La2Rh2In3 (C2/m), Ga substituting for In (next to 2 In, 6 La and 4 Rh), 16.7% Ga | r²SCAN | unit-cell edge length a: 10.34 angstrom | lattice parameter b: 4.414 angstrom | c: 7.676 angstrom | avg. dopant–NN distance (12 neighbors): 3.094 angstrom | volume change per atom: -2.358 %
Sr2Pt2Pd2P3 (I-4m2), (100) surface, 6.3 Å film | r²SCAN | electronic DOS in a window of about ±0.2 eV centered on the Fermi energy: 0.494 states/eV per atom
TaV3Cu2 (#38) | PET-OMAD-S (machine-learned potential) | G_Hill: 52.94 GPa | isotropic Young's modulus in the Voigt–Reuss–Hill (VRH) scheme: 143.9 GPa | highest phonon frequency at q = 0 for the cell used in the calculation: 284.5 cm⁻¹ | Poisson's ratio (Hill): 0.359 | longitudinal wave velocity of the polycrystalline aggregate: 4.995 km/s | vt (polycrystal): 2.342 km/s
La2Se3 (#11), (001) surface, slab thickness = 8.4 Å | r²SCAN | conduction band minimum below the vacuum level: 2.68 eV